{"compound": "diamond cubic Si", "space_group": "Fd-3m", "method": "r²SCAN", "lattice constant a [angstrom]": 5.444, "density ρ [g cm⁻³]": 2.312, "⟨dNN⟩ [angstrom]": 2.357, "measured": "a = 5.43 Å (298 K), density 2328 kg/m³ (diamond, 298 K)"}
{"compound": "BaO3", "space_group": "Aea2", "system": "at 10 GPa", "method": "r²SCAN", "lattice constant a [angstrom]": 5.425, "b [angstrom]": 7.206, "lattice parameter c [angstrom]": 5.969, "density ρ [g cm⁻³]": 5.275, "⟨dNN⟩ [angstrom]": 1.725, "minimum distance from Ba to its nearest neighbors [angstrom]": 2.606}
{"compound": "Hg4 Se4 Te1 Zn1", "space_group": "No. 44", "method": "r²SCAN", "lattice constant a [angstrom]": 4.341, "b [angstrom]": 4.366, "lattice parameter c [angstrom]": 30.89, "density ρ [g cm⁻³]": 7.438, "⟨dNN⟩ [angstrom]": 2.640}
{"compound": "Se5S3", "space_group": "P1", "system": "at 8 GPa", "method": "HSE06+D3", "lattice constant a [angstrom]": 4.991, "b [angstrom]": 6.381, "lattice parameter c [angstrom]": 6.414, "density ρ [g cm⁻³]": 4.836, "⟨dNN⟩ [angstrom]": 2.149, "minimum distance from S to its nearest neighbors [angstrom]": 2.114}
{"compound": "Ba3 O4 Pt1", "space_group": "No. 139", "system": "+0.5% equibiaxial strain in (001)", "method": "r²SCAN", "lattice constant a [angstrom]": 6.431, "lattice parameter c [angstrom]": 7.095, "density ρ [g cm⁻³]": 7.595, "⟨dNN⟩ [angstrom]": 2.317, "minimum distance from Pt to its nearest neighbors [angstrom]": 2.050, "maximum first-shell Pt–neighbour separation r_max [angstrom]": 2.050}
{"compound": "Br1 Cl1 Lu1 Sc1 Te2", "space_group": "No. 25", "system": "-1.5% equibiaxial strain in (001)", "method": "HSE06+D3", "lattice constant a [angstrom]": 3.950, "b [angstrom]": 5.816, "lattice parameter c [angstrom]": 8.146, "density ρ [g cm⁻³]": 5.240, "⟨dNN⟩ [angstrom]": 2.728, "minimum distance from Lu to its nearest neighbors [angstrom]": 2.744}
{"compound": "Au1 N1 Sr6", "space_group": "No. 12", "method": "r²SCAN", "lattice constant a [angstrom]": 7.336, "b [angstrom]": 12.64, "lattice parameter c [angstrom]": 7.165, "density ρ [g cm⁻³]": 3.840, "⟨dNN⟩ [angstrom]": 2.707, "conventional-cell β [degrees]": 106.5}
{"compound": "Ge1 Ta1 Ti1", "space_group": "No. 129", "method": "r²SCAN", "lattice constant a [angstrom]": 3.634, "lattice parameter c [angstrom]": 7.330, "density ρ [g cm⁻³]": 10.34, "⟨dNN⟩ [angstrom]": 2.634}